Simulation summary

We ran r²SCAN on the ScMo3(11-20) surface (P3m1, no. 156) and found that its surface energy is 2.44 J/m².